Simulation summary

bare Ta(110), ordered monolayer of the carboxylic acid C7HF5O2 (R-COOH → RCOO* + ½ H2, R = pentafluorophenyl), 3.72 molecules per nm², 2 per cell by BEEF-vdW on rev-vdW-DF2 geometries (remark: not checked against measurements) -> work function of the uncoated surface 5.01 eV